[DFT (PBEsol)] YLuAl2O6 [P-3m1]: unit-cell parameter a = 3.397 angstrom, c = 11.37 angstrom, volumetric mass density = 6.045 g cm⁻³, average nearest-neighbor distance = 1.925 angstrom, d_min(Lu–first shell) = 2.197 angstrom, distance from lutetium to the furthest atom in its first coordination sphere = 2.197 angstrom
[DFT (r2SCAN)] Ti3Mo5N8 [Pmm2], under uniaxial strain of +1.5% in the [001] direction: unit-cell parameter a = 2.852 angstrom, lattice parameter b = 11.14 angstrom, c = 5.018 angstrom, volumetric mass density = 7.660 g cm⁻³, average nearest-neighbor distance = 2.150 angstrom, d_min(Ti–first shell) = 2.149 angstrom
[DFT (PBEsol)] MnSeTe [P21/c], -2.4% uniaxial strain along [001]: unit-cell parameter a = 6.131 angstrom, lattice parameter b = 6.177 angstrom, c = 6.086 angstrom, volumetric mass density = 7.553 g cm⁻³, average nearest-neighbor distance = 2.455 angstrom, d_min(Te–first shell) = 2.499 angstrom
[DFT (PBEsol)] CoNi3O4 [P2/m], under uniaxial strain of -0.75% in the [100] direction: unit-cell parameter a = 5.042 angstrom, lattice parameter b = 2.882 angstrom, c = 5.119 angstrom, volumetric mass density = 7.063 g cm⁻³, average nearest-neighbor distance = 2.060 angstrom, d_min(O–first shell) = 2.059 angstrom